Q: What does HSE give for ScBiV2O8 (I-4m2) (remark: doubtful: it includes the strain energy of another functional's geometry)?
A: The BiVO4–ScVO4 mixing energy (I41/amd endmembers as reference) is 35.65 meV atom⁻¹.